PBEsol predicts that tetragonal MgCdZn₂S₄ (I4̄2m) (+2.25% biaxial (001) strain at constant perpendicular cell length) has a hole mass (harmonic mean over directions) of 0.420 m_e, an energy relative to the unstrained cell of 8.556 meV/atom and a mean in-plane stress, positive in tension of 2.942 GPa.
MS-PBEl gives hexagonal TiAuAl (P6₃/mmc) a volume of 16.2 Å³/atom.
r2SCAN gives Rb2LiNiF6 (Fm-3m) (spins alternating (001) planes) (remark: doubtful: it includes the strain energy of another functional's geometry) an energy relative to the ferromagnetic start of -124.9 meV per Ni atom.
HISS gives orthorhombic Fe₃In₂Si₄ (Cmcm) a volume of 13.3 Å³/atom.
r2SCAN predicts that orthorhombic CrMn₃Ni₂ (Amm2) has a lattice constant a of 4.028 Å, a lattice constant b of 2.415 Å, a lattice constant c of 12.99 Å, a density of 8.786 g/cm³, a mean distance to the nearest neighbour of 2.413 Å and a shortest distance from Mn to its first shell of neighbours of 2.408 Å.
HSE06 predicts that hexagonal Zr₃O (P6₃22) (biaxial ε∥ = +1%, (0001) plane) has a theoretical band gap of 0.00 eV.
MS0 gives trigonal RaMnSeO₆ (P312) (under 6 GPa pressure) a magnetic moment of 0.33 μB/atom.
PBEsol gives tetragonal Al₂GaP₂As (I4mm) a reflectance at 589 nm of 47.80 %, a refractive index at 589 nm of 4.915, an extinction coefficient at 589 nm of 1.637, a refractive index at 193 nm of 0.978 and an extinction coefficient at 193 nm of 2.787.